First-principles data

At the vdW-DF3-opt2 level, a zinc atom occupying an indium lattice site (next to 2 As and 2 Sb) in In$_3$Al$_3$As$_4$Sb$_2$ (No. 3) (1 in every 6 substituted) (remark: doubtful: it includes the strain energy of another functional's geometry) shows a substitution energy E$_{sub}$ of 0.38 eV.
According to DFT (r2SCAN), the (100) surface plane of intermetallic FePt$_2$Ni$_6$ (No. 12) (thickness t = 7.7 Å) has a net magnetization of 0.97 μ_B/atom.
According to DFT (PBEsol), intermetallic Ni$_3$AgSn$_2$Bi (No. 8) has a Debye temperature (elastic) of 249.0 K.
At the PET-MAD-S 1.6 (machine-learned potential) level, potassium magnesium cadmium arsenide (KMg$_2$Cd$_2$As$_3$) (No. 166) (remark: without LO-TO splitting) shows a highest-frequency Γ mode without LO–TO splitting of 334 cm⁻¹.
At the DFT (r2SCAN) level, a selenium atom occupying an oxygen lattice site (next to 4 La) in lanthanum silver oxide (La$_3$AgO$_6$) (No. 10) (doped with 8.33% selenium) shows a unit-cell edge length a of 4.117 angstrom, a lattice parameter b of 5.890 angstrom, a c-axis length of 7.138 angstrom, an average bond length at the dopant site (4 nearest neighbors) of 2.771 angstrom and a relative change in volume per atom of 8.195 %.
At the DFT (r2SCAN) level, Ge substituting for As in BaPt2As2 (I4/mmm) (1 in 10) shows an electronic density of states near the Fermi level (within about 0.4 eV) of 0.422 states/eV per atom.
According to mBEEF, intermetallic V$_6$PtGa (No. 200) has an electronic density of states near the Fermi level (within about 0.4 eV) of 1.131 states/eV per atom.
According to hybrid DFT (HSE06), a neutral antimony vacancy (site 2 of 3) in In$_4$Ga$_3$As$_4$Sb$_3$ (No. 8) (supercell size: 42 atoms) has a calculated HOMO-LUMO energy gap ΔE$_{HL}$ of 0.000 eV.
According to hybrid DFT (HSE06), TiIr2Al8 (Immm) has an electronic density of states near the Fermi level (within about 0.4 eV) of 0.229 states/eV per atom.
According to DFT (LDA), Ba2ZnSn (Fm-3m) has a volume per atom of 33.0 Å³ per atom.
At the DFT (PBEsol) level, neutral titanium on the tantalum site in barium tantalum titanium oxide (Ba$_3$Ta$_2$TiO$_9$) (No. 164) (supercell size: 45 atoms) shows an electronic density of states near the Fermi level (within about 0.4 eV) of 0.231 states/eV per atom.
At the DFT (PBEsol) level, the (11$\bar{2}$0) surface plane of intermetallic ZrPdAg (No. 194) (thickness t = 9.4 Å) shows an electron work function of 4.14 eV.
According to DFT (r2SCAN), Zr3TaSi4C8 (P1) has a calculated energy gap of 0.00 eV.
At the DFT (r2SCAN) level, the (100) surface plane of In$_4$AlP$_3$Sb$_2$ (No. 119) (thickness t = 4.3 Å) shows an IP of 4.93 eV.
According to DFT (r2SCAN), the (110) surface plane of Co$_2$Ni$_2$GeSi$_3$ (No. 42) (thickness t = 11.0 Å) (remark: doubtful: it includes the strain energy of another functional's geometry) has a surface formation energy of 1.26 J/m^2.
According to SevenNet-0 (machine-learned potential), the (11-20) surface of InGaO2 (R-3m) (4.5 Å film) has a surface formation energy of 0.69 J/m^2.
At the DFT (PBEsol) level, the (11$\bar{2}$0) surface plane of zinc indium antimonide (Zn$_2$InSb$_2$) (No. 164) (thickness t = 8.6 Å) shows an electron work function of 4.65 eV.
According to hybrid DFT (HSE06), intermetallic RhCoPt$_2$ (No. 166) has a calculated energy gap of 0.00 eV.
At the HISS level, cobalt platinum oxide (CoPt$_2$O$_6$) (No. 162) shows a net magnetization of 0.56 μ_B/atom.
In the lab, undoped ZnSnO3 (R3c) shows a band gap of 3.4 eV. At the hybrid DFT (HSE06) level, a bromine atom occupying an oxygen lattice site in LiNbO3-type zinc metastannate (No. 161) (1 in every 24 substituted) shows a calculated largest spacing between adjacent energy levels near the Fermi level of 2.419 eV and a calculated HOMO-LUMO energy gap ΔE$_{HL}$ of 0.000 eV.
According to mBEEF, KSrCaBiO$_5$ (No. 44) (remark: doubtful: it includes the strain energy of another functional's geometry) has a formation energy referenced to the Immm phases of KSr$_2$BiO$_5$ and KCa$_2$BiO$_5$ of 6.529 meV atom⁻¹.
According to MACE-MPA-0 (machine-learned potential), AgBi3Te4 (I4/mmm) has a bulk modulus B of 38 GPa.
According to DFT (r2SCAN), a rhodium atom occupying a tantalum lattice site in tantala (No. 59) (doped with 25% rhodium) has a unit-cell edge length a of 3.860 angstrom, a lattice parameter b of 12.82 angstrom, a c-axis length of 3.825 angstrom, an average bond length at the dopant site (6 nearest neighbors) of 1.954 angstrom and a relative change in volume per atom of -2.133 %.
At the DFT (PBEsol) level, a neutral phosphorus vacancy (site 5 of 7) in Ga$_4$B$_3$P$_7$ (No. 8) (supercell size: 42 atoms) (remark: doubtful: the moment doesn't fit the electron count, so bands are partly filled on this k-mesh) shows a total spin magnetic moment of the cell of 0.717 μ_B and a maximum site-projected spin moment of 0.224 μ_B.
At the DFT (PBEsol) level, an iron atom occupying a rhodium lattice site in magnesium rhodium cobalt antimonide (Mg$_2$RhCoSb$_2$) (No. 15) (1 in every 4 substituted) shows a unit-cell edge length a of 8.448 angstrom, a lattice parameter b of 12.35 angstrom, a c-axis length of 5.972 angstrom, an average bond length at the dopant site (12 nearest neighbors) of 2.784 angstrom and a relative change in volume per atom of -0.589 %.
At the hybrid DFT (HSE06) level, nickel pyrovanadate (No. 15) (remark: not the ground state) shows a calculated energy gap of 3.50 eV.
At the HISS level, a cobalt atom occupying a platinum lattice site (next to 3 In and 9 Pt) in intermetallic Pt$_5$In (No. 189) (doped with 6.67% cobalt) shows an electronic density of states near the Fermi level (within about 0.4 eV) of 0.450 states/eV per atom, a spin polarization ratio near the Fermi energy of -20.64 %, a total spin magnetic moment of the cell of 4.8 μ_B and a maximum site-projected spin moment of 2.632 μ_B.
At the DFT (PBEsol) level, Cd substituting for Ca in CaPtPdIn (F-43m) (1 in 8) shows a substitution energy E$_{sub}$ of 0.75 eV.
According to DFT (r2SCAN), lanthanum bismuth ruthenium oxide (LaBiRu$_2$O$_6$) (No. 146) has a unit-cell edge length a of 5.715 angstrom and a c-axis length of 13.09 angstrom.
At the rVV10 level, a neutral tungsten vacancy (site 1 of 2) in tungsten molybdenum vanadium telluride (W$_2$MoVTe$_8$) (No. 156) (36-atom supercell, elemental reference states) shows a defect formation energy of 2.41 eV.
At the DFT (PBEsol) level, stannite-type Cu$_2$HgSnS$_4$ shows a volume per atom of 21.0 Å³ per atom.
At the DFT (PBEsol) level, a nickel atom occupying an arsenic lattice site in BaSbAs (No. 156) (1 in every 9 substituted) shows an electronic density of states near the Fermi level (within about 0.4 eV) of 0.462 states/eV per atom.